With r²SCAN+SOC, we obtain for GeSi4C2 (space group Cm) a DOS within ~0.4 eV of E_F of 0.164 states/eV per atom.
Calculations on a V_Sb^{0} center (site 2 of 2) in tetragonal Mn1 Pd12 Sb3 (space group P4/mmm, #123) (32 atoms per supercell) with mBEEF yield a DOS within ~0.4 eV of E_F of 0.563 states/eV per atom, a spin polarization near E_F of -6.90 %, a net spin magnetisation per cell of 10.81 Bohr magnetons and a largest on-site spin moment of 4.268 Bohr magnetons.
With r²SCAN+D3(BJ)+SOC, we obtain for Ca5Bi3O12 (space group P-62m) a DOS within ~0.4 eV of E_F of 0.140 states/eV per atom.
Calculations on As substituting for Si in La2Ni2GeSi (space group P4mm) (1 in 4) with HSE06 yield a DOS within ~0.4 eV of E_F of 0.457 states/eV per atom.
With r²SCAN+SOC, we obtain for Pt substituting for Rh (site 4 of 4) in ScNb2Rh9 (space group P4/mmm) (2.78% Pt) a DOS within ~0.4 eV of E_F of 0.737 states/eV per atom.
With WC, we obtain for tetragonal Ga2 Ti1 Zr2 (space group P4/mbm, #127) a DOS within ~0.4 eV of E_F of 0.994 states/eV per atom, a spin polarization near E_F of 0.22 % and a largest on-site spin moment of 0.803 Bohr magnetons.
Calculations on Zn substituting for Ni (site 5 of 5) in PtNi12Sb3 (space group P4/mmm) (8.33% Zn) with vdW-DF3-opt2 yield a DOS within ~0.4 eV of E_F of 1.075 states/eV per atom.
Calculations on NbW5Ga2 (space group P-4m2) with r²SCAN yield a DOS within ~0.4 eV of E_F of 0.310 states/eV per atom and a mixing energy relative to W3Ga and Nb3Ga in the Pm-3n structure of -30.27 meV/atom.
Calculations on an Ir_i^{0} center in monoclinic Ba2 Ir3 O8 (space group C2/m, #12) (26 atoms per supercell) with EV93 (remark: doubtful: the average over energy may be far from the value at the Fermi level itself, and can even change the other way) yield a DOS within ~0.4 eV of E_F of 0.434 states/eV per atom.
With OFR2, we obtain for a Sc_i^{0} center in tetragonal In1 S4 Sc8 (space group I4/m, #87) (26 atoms per supercell) a DOS within ~0.4 eV of E_F of 0.749 states/eV per atom.
With PBEsol, we obtain for monoclinic Cu1 Ga1 O8 Sn3 (space group Cm, #8) a DOS within ~0.4 eV of E_F of 0.381 states/eV per atom.
With r²SCAN+SOC, we obtain for a Zr_Y center in rhombohedral Au4 Y1 Zn3 (space group R-3m, #166) (1/4 substitution) a DOS within ~0.4 eV of E_F of 0.363 states/eV per atom.
With SOGGA, we obtain for a vanadium-on-W substitution (site 3 of 4) in trigonal C1 Cr3 N6 W4 (space group P3m1, #156) (dopant: V, 25%) a DOS within ~0.4 eV of E_F of 0.576 states/eV per atom.
With r²SCAN+SOC, we obtain for Si substituting for Ge (4-fold site) in ZrCuGe2 (space group P4/nmm) (1 in 16) a DOS within ~0.4 eV of E_F of 0.361 states/eV per atom.
With HSE06, we obtain for a neutral H interstitial in Zr4C3O (space group Cmmm) (32-atom cell) a DOS within ~0.4 eV of E_F of 0.201 states/eV per atom.
Calculations on orthorhombic Al4 Co1 Ir1 Rh1 (space group Amm2, #38) with OFR2 yield a DOS within ~0.4 eV of E_F of 0.408 states/eV per atom and a mixing energy relative to IrRh2Al4 and IrCo2Al4 in the Cmmm structure of 5.622 meV/atom.
Calculations on tetragonal Sn1 Zr2 (space group I4/mcm, #140) with BLYP yield a DOS within ~0.4 eV of E_F of 0.662 states/eV per atom.
With mTASK, we obtain for Ta substituting for Mo in MgScMoO4 (space group Imma) (12.5% Ta) (remark: doubtful: the cells may differ in a second way, such as a distortion that only some of them made, so their differences needn't come from the stated change) a DOS within ~0.4 eV of E_F of 0.319 states/eV per atom.
Calculations on a V_As^{0} center (3-fold site) in trigonal Al1 As2 B3 P2 (space group P3m1, #156) (32 atoms per supercell) with r²SCAN+D4 yield a DOS within ~0.4 eV of E_F of 0.064 states/eV per atom.
Calculations on Sc substituting for Zr in ZrTiSe4 (space group P2/m) (1 in 4) with LDA yield a DOS within ~0.4 eV of E_F of 0.227 states/eV per atom.
With r²SCAN, we obtain for orthorhombic Pd1 Ru5 Zr6 (space group Immm, #71) a DOS within ~0.4 eV of E_F of 0.542 states/eV per atom.
With HSE12, we obtain for a Cu_Pt^{0} center in tetragonal Cu1 Pd6 Pt1 (space group P4/mmm, #123) (32 atoms per supercell) a DOS within ~0.4 eV of E_F of 0.728 states/eV per atom.
Calculations on orthorhombic Al2 Si2 Sr3 (space group Immm, #71) with HSE06 yield a DOS within ~0.4 eV of E_F of 0.244 states/eV per atom.
With r²SCAN, we obtain for rhombohedral Ag12 In6 Sn1 (space group R-3, #148) a DOS within ~0.4 eV of E_F of 0.312 states/eV per atom.